At the r²SCAN+rVV10 with HSE06 band edges level, Pm-3m SrZrO3(110) on P41212 SiO2(100) shows a hole barrier from SrZrO3 into SiO2 of 1.15 eV and an electron barrier from SiO2 into SrZrO3 of -1.55 eV.
At the r²SCAN with HSE06 band edges level, NiAs on AlGaAs2(001) (remark: this method failed a lab check: a barrier's change between two contacts on one III–V crystal; this method failed a lab check: a barrier's change between two nitrides or other such compounds on Si or Ge) shows a φBn of 1.02 eV and a φBp of 0.72 eV.
According to r²SCAN+rVV10, a film of CuPd(110) on TaN(10−11) (ε-TaN type) has a W_sep of 3.31 J m⁻², a Wad (capped at 2γ_metal) of 3.31 J m⁻², a wetting angle of 46 degrees and an interfacial separation of 1.69 Å.
At the r²SCAN level, HfH2 on a 3C-SiC(110) substrate shows an interface energy E_int of 2.01 J m⁻².
At the HSE06 level, MoSi2(110) film on Si(001) substrate, Y on the Mo site at the interface (incorporated dose: 1.12x10^14 at/cm2) (remark: another sort of site lies lower; an idealized interface; the same calculation in r2SCAN failed its lab check) shows a Schottky barrier height for electrons of 0.61 eV and a Schottky barrier height for holes of 0.54 eV.
At the a dielectric-dependent hybrid with spin–orbit coupling level, the junction between La0.5Bi0.5Sc0.5In0.5O3 and Ba0.5Ca0.5Hf0.5Sn0.5O3, (001) orientation, at the in-plane lattice constant of Ba0.5Ca0.5Hf0.5Sn0.5O3 (remark: this method failed a lab check: barrier for electrons) shows an electron barrier from La0.5Bi0.5Sc0.5In0.5O3 into Ba0.5Ca0.5Hf0.5Sn0.5O3 of 1.067 eV.
According to r²SCAN, Co2Si on a ZnSe(001) substrate has an interface energy E_int of 1.74 J m⁻².
According to r²SCAN+rVV10 with HSE06 band edges, the Fe3Si(111)/InSe(0001) [P-6m2] interface (remark: this method failed a lab check: a barrier's change between two metals on one substrate) has a φBn of 0.83 eV and a φBp of 0.27 eV.
At the dielectric-dependent PBE0 level, a La0.8Al0.2O0.91N0.39/ML WS2 gate stack (remark: a learned potential made the glass; this method failed its lab check) shows a theoretical energy gap of the insulator of 3.393 eV.
At the r²SCAN+rVV10 level, Pnma SrTa2O6(100) on Pnma GdScO3(100) shows a W_sep of 2.85 J m⁻², a shortest interatomic distance across the interface of 2.08 Å and an interface dipole potential of 0.51 eV.
At the r²SCAN level, CoSi on GaAs(001) shows an interface energy E_int of 1.89 J m⁻².
At the a dielectric-dependent hybrid with spin–orbit coupling level, the junction between LaScO3 and SrHf0.5Ti0.5O3, (001) orientation, at the in-plane lattice constant of PrScO3 shows a hole barrier from LaScO3 into SrHf0.5Ti0.5O3 of 0.106 eV, a theoretical band gap Eg of LaScO3 of 6.182 eV and a theoretical band gap Eg of SrHf0.5Ti0.5O3 of 4.620 eV.
According to r²SCAN+rVV10, δ-NbN(100) covered by Zr3GeO8(001) (remark: carriers leaked into the film; this method missed its lab check) has a film's static dielectric constant along the surface normal of 15.8.
At the r²SCAN+rVV10 with HSE06 band edges level, a Cd(10-10) contact to ML α-In2Se3 (tetrahedral In down) (remark: this method failed a lab check: a barrier's change between two contacts, against spectra) shows a φBn of 0.162 eV and a φBp of 1.376 eV.
According to r²SCAN, sulfur replacing silicon at the sevenfold interface between CoSi2(001) and Si(001) (incorporated dose: 1.69x10^14 at/cm2) (remark: another sort of site lies lower; the contact is strongly strained; a lone dopant may differ; an idealized interface; this method failed its lab check) has an energy at the Si site in the second atomic layer of CoSi2 relative to the main interface site of 0.20 eV, a substitutional impurity energy on the cobalt site in the bulk region of CoSi2, referenced to the principal interface site of 0.58 eV and a substitutional impurity energy on the silicon site in the bulk region of CoSi2, referenced to the principal interface site of 0.71 eV.
At the r²SCAN with HSE06 band edges level, CaSi on a c-BN(001) substrate (remark: this method failed its lab check) shows a φBn of 2.74 eV and a φBp of 3.04 eV.
At the r²SCAN+rVV10 with HSE06 band edges level, the V2C(110)/rhombohedral Al2O3(01-12) interface (remark: this method failed a lab check: a barrier's change between two metals on one substrate) shows a φBn of 3.46 eV and a φBp of 4.74 eV.
At the r²SCAN with HSE06 band edges level, La3Sn7 on a CdTe(001) substrate (remark: this method failed its lab check) shows a φBn of 0.32 eV and a φBp of 0.93 eV.
According to HSE06 with spin–orbit coupling, the junction between AlGaSb (Al fraction 0.4375) and InAs, (001) orientation, at the in-plane lattice constant of GaSb has an electron barrier from Al0.4375Ga0.5625Sb into InAs of -1.257 eV, a hole barrier from Al0.4375Ga0.5625Sb into InAs of 0.401 eV, a theoretical band gap Eg of Al0.4375Ga0.5625Sb of 1.120 eV and a theoretical band gap Eg of InAs of 0.263 eV.
According to r²SCAN, TiSb on a GaP(001) substrate has an interface energy E_int of 0.43 J m⁻².
According to HSE06 with r²SCAN's spin-orbit shift, Mo0.25W0.75S2 on HfS2 has a theoretical band gap Eg of HfS2 of 2.007 eV and a theoretical band gap Eg of Mo0.25W0.75S2 of 2.048 eV.
According to r²SCAN+rVV10, SrSn(010) covered by YbSi2(11-21) has a W_sep of 1.13 J m⁻², a shortest interatomic distance across the interface of 3.04 Å and a ΔΦ (YbSi2 relative to SrSn) of 2.82 eV.
According to r²SCAN with HSE06 band edges, SrSi on a Si(001) substrate, with interfacial Al (remark: this method failed its lab check) has a φBn of 0.48 eV and a φBp of 0.64 eV.
At the r²SCAN+rVV10 with HSE06 band edges level, the hexagonal Si3N4(10-10)/As2Te3(001) heterojunction shows a hole barrier from Si3N4 into As2Te3 of -2.17 eV and an electron barrier from As2Te3 into Si3N4 of 2.96 eV.
At the r²SCAN+rVV10 level, La2Hf2O7(110) covered by Pd7Se4(100) shows a shortest interatomic distance across the interface of 2.11 Å and an interface dipole potential of 1.21 eV.
At the r²SCAN level, crystalline Ru3Be on amorphous HfSiO4 (remark: a learned potential made the glass) shows a Φm,vac (separated metal slab) of 4.843 eV and an unrelaxed interfacial separation energy per unit area of 1.385 J m⁻².
According to r²SCAN+rVV10 with HSE06 band edges, the SrAg5(0001)/trigonal GeO2(10-10) interface (remark: this method failed a lab check: a barrier's change between two metals on one substrate) has a φBn of 1.72 eV and a φBp of 3.71 eV.
According to r²SCAN+rVV10, I4/mmm TiAl3(101) on Fm-3m BaS(100) (remark: this method failed a lab check: work of separation) has a W_sep of 0.90 J m⁻².
According to r²SCAN+rVV10 with HSE06 band edges, P-4m2 CdZnTe2(112) [zincblende (110)] on R3m ZrCl2(0001) has a hole barrier from CdZnTe2 into ZrCl2 of -0.90 eV and an electron barrier from ZrCl2 into CdZnTe2 of -0.74 eV.
According to r²SCAN with HSE06 band edges, La5Si3 on Si(111), with segregated Al (remark: this method failed its lab check) has a φBn of 0.41 eV and a φBp of 0.71 eV.
At the r²SCAN+rVV10 with HSE06 band edges level, Fm-3m Rh(110) on F-43m AlP(110) (remark: this method failed a lab check: a barrier's change between two metals on one substrate) shows a φBn of 0.82 eV and a φBp of 1.44 eV.
At the r²SCAN with HSE06 band edges level, NbS on a Si(111) substrate (remark: this method failed its lab check) shows a φBn of 0.11 eV and a φBp of 1.01 eV.